NbIr₂ (I4/mmm, No. 139)
functional: BLYP
density of electronic states g(E) within roughly 0.2 eV on either side of the Fermi level: 1.529 states/eV per atom
average band velocity magnitude at EF: 2.477 10⁵ m/s

HfPdCuIn (F4̄3m, No. 216)
functional: GGA-PBEsol
atomic volume: 17 Å3/atom